Simulation summary

H2Mn2O3 in P-3m1, on the lattice of H2Zn2O3 by HSE06 hybrid DFT -> magnetic moment 1.43 Bohr magnetons per atom
NpSn3 in Pm-3m by DFT-LDA -> magnetic moment 0.00 Bohr magnetons per atom